Simulation summary

r2SCAN+SOC gives mobile holes (h⁺) in Zn4B6O13 (I-43m) an absolute Seebeck coefficient S(T = 300 K) at doping level N = 1e+18 cm⁻³ of 791 μV/K, an absolute Seebeck coefficient S(T = 300 K) at doping level N = 1e+19 cm⁻³ of 593 μV/K, an absolute Seebeck coefficient S(T = 300 K) at doping level N = 1e+20 cm⁻³ of 395 μV/K and an absolute Seebeck coefficient S(T = 300 K) at doping level N = 1e+21 cm⁻³ of 197 μV/K.
r2SCAN predicts that Nd4Si3S12 (R3c) has an average vibrational frequency of the neodymium atoms of 100 cm^-1, an average vibrational frequency of the silicon atoms of 393 cm^-1 and an average vibrational frequency of the sulfur atoms of 247 cm^-1.
r2SCAN predicts that Ba3Rh2HfO9 (P-3m1) (remark: may be too low, without LO-TO splitting) has a phonon cutoff frequency of 776 cm^-1.
r2SCAN predicts that Y3MnInS7 (P6_3) has a root mean square atomic displacement (S, ∥ c, 298 K) of 0.094 Å and a square root of the mean-square displacement (MSD) of S along an axis normal to c at 298 K of 0.095 Å.
r2SCAN+SOC gives Ba2Cd2As3 (C2/m) (remark: The undoped crystal's own electrons and holes change the coefficient by 10 μV/K or more up to 10¹⁹ per cm³ at 600 K and up to 10¹⁹ at 900 K, and the second set's often at heavier doping and lower temperature too. Those values, of which some even have their sign reversed, hang on the gap, and on giving electrons and holes the same relaxation time. r2SCAN usually makes a gap too narrow. HSE06 gives these bands a gap of 0.65 eV) a Seebeck coefficient S of the undoped material at 300 K along the principal axis of lowest conductivity of -247 μV/K, a Seebeck coefficient S of the undoped material at 600 K along the principal axis of lowest conductivity of -166 μV/K and a Seebeck coefficient S of the undoped material at 900 K along the principal axis of lowest conductivity of -136 μV/K.
r2SCAN+rVV10 and r2SCAN gives Bi3InS6 (R3m) a maximum longitudinal piezoelectric coefficient e_33* of 1.72 C m⁻², a max. longitudinal piezo coefficient d of 43.2 pC/N, a maximum shear piezoelectric charge constant of 84.2 pC/N, a magnitude of d_h of 3.6 pC/N, a maximum longitudinal piezoelectric voltage coefficient of 71.3 mV m/N and a highest thickness coupling coefficient k_t² of 7.2 %.
r2SCAN+SOC predicts that mobile electrons in Th2B2C3 (Pnnm) (remark: The undoped crystal's own electrons and holes change the coefficient by 10 μV/K or more up to 10²¹ per cm³ at 300 K, up to 10²¹ at 600 K and up to 10²¹ at 900 K, and the second set's often at heavier doping and lower temperature too. Those values hang on the overlap, and on giving electrons and holes the same relaxation time. r2SCAN can close a real gap. HSE06 gives these bands no gap) has an absolute Seebeck coefficient S(T = 300 K) at doping level N = 1e+18 cm⁻³ of -18 μV/K, an absolute Seebeck coefficient S(T = 300 K) at doping level N = 1e+19 cm⁻³ of -18 μV/K, an absolute Seebeck coefficient S(T = 300 K) at doping level N = 1e+20 cm⁻³ of -18 μV/K and an absolute Seebeck coefficient S(T = 300 K) at doping level N = 1e+21 cm⁻³ of -15 μV/K.
r2SCAN+U gives Ba3Mn2HfO9 (P6_3/mmc) (at 300 K) a 50% thermal conductivity accumulation frequency at 100 nm grain size of 72 cm^-1 and a 90% thermal conductivity accumulation frequency at 100 nm grain size of 291 cm^-1.
r2SCAN predicts that LaCuMgSe3 (P2_1/m) has an isochoric specific heat capacity (298 K) of 0.310 J/g·K.
r2SCAN+rVV10 predicts that YPSe2S2 (P-1) (at 300 K) has a size of cubic forces relative to harmonic forces in per cent for classical thermal motion of 17, a percentage share of four-phonon interactions in the scattering of heat-conducting phonons of 7 and a tunnelling contribution as a percentage of thermal conductivity of 4.
r2SCAN gives the W 4f core level of WRh3 (P63/mmc) (reference: tungsten, in space group 229) a Fermi-level-referenced binding energy (BE) of 32.01 eV, a XPS chemical shift of 0.61 eV, an initial-state contribution to the core-level shift of 0.85 eV and a core-hole screening contribution to the binding energy shift of -0.24 eV.
r2SCAN+rVV10 predicts that HfSeS (P21/m) (at 600 K) has a κ_L,a of 5.8 W m⁻¹ K⁻¹, a lattice thermal conductivity κ_l in the b direction of 6.0 W m⁻¹ K⁻¹ and a κ_L along c of 0.98 W m⁻¹ K⁻¹.
r2SCAN+rVV10 predicts that Cs6PbS4 (P6_3mc) (remark: without LO-TO splitting) has a highest phonon wavenumber at q = 0 (without LO–TO splitting) of 233 cm^-1.
r2SCAN+rVV10 predicts that yttrium(III) selenide (Y2Se3) (Fddd) (at 300 K) has a 50% thermal conductivity accumulation frequency at 100 nm grain size of 50 cm^-1 and a 90% thermal conductivity accumulation frequency at 100 nm grain size of 124 cm^-1.
r2SCAN+SOC gives mobile holes (h⁺) in Cs2GeSe4 (C2/m) an absolute Seebeck coefficient S(T = 300 K) at doping level N = 1e+18 cm⁻³ of 559 μV/K, an absolute Seebeck coefficient S(T = 300 K) at doping level N = 1e+19 cm⁻³ of 362 μV/K, an absolute Seebeck coefficient S(T = 300 K) at doping level N = 1e+20 cm⁻³ of 175 μV/K and an absolute Seebeck coefficient S(T = 300 K) at doping level N = 1e+21 cm⁻³ of 27 μV/K.
r2SCAN+rVV10 gives chromium antimony triselenide (CrSbSe3) (P2_1/m) a mean force-constant self-term for Cr of 143 N/m, a mean force-constant self-term for Sb of 122 N/m and a mean force-constant self-term for Se of 101 N/m.